First-principles data

| crystal | case | functional | remark | log10 of the ratio of the uptake rate on Cu(111) to that on Si3N4 at 150 °C | log10 of the ratio of the uptake rate on Cu(111) to that on Si3N4 at 250 °C |
|---|---|---|---|---|---|
| bare Cu(111) vs. amorphous Si3N4 (4.3 nm⁻² NH2, 4.3 nm⁻² NH) | initial uptake of tetrakis(tert-butoxo)hafnium after the inhibitor pyridine (100 Pa; a layer with a one-molecule gap in each cell wherever it stays), P_prec = 10 Pa | transition-state theory on r2SCAN+rVV10 (no better than guessing on published processes) | this method missed its lab check on sticking probabilities; first steps on ideal surfaces, not a film's selectivity; one patch of a glass that a learned potential made; the slab has a lower form; this approach missed its lab check on selectivity; uptake on Cu(111) is rough | -17.1 | -14.3 |